DFT results

Formula & Space group & System & observed & Method & Remark & Calculated band gap [eV] \\
\hline
Mn₅Ru & Amm2, No. 38 & - & - & r²SCAN & - & 0.00 \\
CdGa₄As₄Se & R3m, No. 160 & uniaxially strained by +3% along [112̄0] & - & r²SCAN & - & 0.52 \\
B2 IrAl & Pm-3m & -0.75% uniaxial strain along [001] & - & HSE & - & 0.00 \\
FeCo₄Pd₂Pt₃ & Pmm2, No. 25 & - & - & r²SCAN & - & 0.00 \\
NbMo₅N₃ & P3m1, No. 156 & - & - & HSE & - & 0.00 \\
SbSeBr & P6₃mc, No. 186 & - & SbSeBr (SbSI type, Pnma): band gap = 1.84 eV & DFT-LDA & - & 0.72 \\
Pt₂Al & Pnma, No. 62 & +2.4% isotropic strain within the (010) plane & - & MN12-SX & - & 0.00 \\
SiCl₂F₃I & Cmce, No. 64 & 2 GPa & - & DFT-LDA & - & 1.88 \\
InGa6P7 & I-4m2 & -1% biaxial strain in the (110) plane & - & HSE & - & 2.13 \\
MnRh5Ga6 & Immm & on the lattice of MnCo5Ga6 & - & r²SCAN & - & 0.00 \\
C₆H₃F₃ & C2/c, No. 15 & - & - & HSE12 & - & 5.94 \\
Fe₃Co & Immm, No. 71 & - & - & GGA-PBEsol & - & 0.00 \\
HfNbSe₄ & P3̄m1, No. 164 & - & - & HSE & - & 0.00 \\
Mn12Sn5 & R32 & on the lattice of Mn12Ge5 & - & GGA-PBEsol & - & 0.00 \\
Cd4Sn2SeTe5 & P3m1 & - & - & GGA-PBEsol & - & 0.00 \\
NaCl-type ScP & - & - & band gap = 1.1 eV (p to d gap) & MS-B86bl & - & 0.00 \\
Fe₅PtNi₆ & Cmmm, No. 65 & - & - & r²SCAN & - & 0.00 \\
ZrTi₂Se₆ & C2/m, No. 12 & +1% isotropic strain within the (001) plane & - & HSE06+D3(BJ) & doubtful & 0.26 \\
Mn₂Fe₃Pt₂Co & Pmm2, No. 25 & - & - & HSE & - & 0.00 \\
rutile PbO₂ & - & - & optical gap = 1.7 eV (β) & HSE & - & 0.00 \\
K₂LiGaF₆ & Fm3̄m, No. 225 & - & - & HSE & - & 8.82 \\
NbCo₂ & P6₃/mmc, No. 194 & -0.8% isotropic strain within the (0001) plane & unstrained NbCo2 (MgCu2 type, Fd-3m): band gap = 0 eV (a metal, no gap) & r²SCAN & - & 0.00 \\
ordered AgCd₀.₅Zn₁.₅GaS₄ & P1, No. 1 & 6 GPa & - & revTPSS & - & 1.83 \\
CClF₃ & Cmc2₁, No. 36 & 1 GPa & - & HSE12 & - & 9.27 \\